Nb3SbH [P42/mmc] by r2SCAN -> total magnetic moment per atom 0.0 μB per atom
Fe3 Ga1 Ge2 Sc3 [P$\bar{6}$2m, #189] by r2SCAN (remark: the magnetic order is undecided) -> total magnetic moment per atom 0.0 μB per atom
C1 Ni2 [R$\bar{3}$m, #166] by r2SCAN (remark: the magnetic order is undecided) -> total magnetic moment per atom 0.5 μB per atom
Ba5 S4 Te1 [R$\bar{3}$m, #166] by r2SCAN+rVV10 -> total magnetic moment per atom 0.0 μB per atom
O8 Ti1 V5 [Cm, #8] by r2SCAN+U (remark: the magnetic order is undecided) -> total magnetic moment per atom 0.1 μB per atom
C6 Si2 Sn2 Ti9 [R$\bar{3}$m, #166] by r2SCAN -> total magnetic moment per atom 0.0 μB per atom
Ba2 La3 Nb2 O15 Ti2 [P$\bar{3}$c1, #165] by r2SCAN (remark: the magnetic order is undecided) -> total magnetic moment per atom 0.0 μB per atom
FeAuSi2 [P4/mmm] by r2SCAN -> total magnetic moment per atom 0.0 μB per atom
Mg3Mn2N4 [R-3m] by r2SCAN (remark: the magnetic order is undecided) -> total magnetic moment per atom 0.6 μB per atom
Bi2 Li3 Na1 Tl2 [P$\bar{3}$m1, #164] by r2SCAN+rVV10 -> total magnetic moment per atom 0.0 μB per atom
Ag1 F4 Li1 [C2/m, #12] by r2SCAN -> total magnetic moment per atom 0.0 μB per atom
TaNb2 [I4/mmm] by r2SCAN -> total magnetic moment per atom 0.0 μB per atom